First-principles data

With r2SCAN+rVV10, we obtain for a full inhibitor layer of butylphosphonic acid (bound by BuPO3H2 → PC4H10O3* + ½ H2) on bare TiN(100) slab (1.78 nm² supercell, coverage of 5.6 molecules/nm²) (remark: its electronic state is in doubt) a ⟨d(O–Ti)⟩ for bonds to the surface of 2.04 Å, a mean Bader charge summed over the atoms of a molecule's largest adsorbed fragment of -0.69 e and a μ_cell(inhibited) − μ_cell(uninhibited), positive for the positive end outward of -0.45 e Å.